First-principles data

r2SCAN run on InGaZnO4 (amorphous, quench rate = 3 K/ps), O atom (bonded to 1 In and 3 Zn; 3.65 Å from the defect) at interstitial H (charge +1; as a hydroxyl; nearest metals Ga at 2.5 Å, Zn at 2.7 Å, Zn at 2.7 Å, In at 2.8 Å and Zn at 2.8 Å) (remark: such values missed their lab check; a learned potential made the glass) finished: ¹⁷O quadrupole coupling constant (C_Q) = -1.76 MHz, asymmetry parameter η of the electric field gradient tensor = 0.61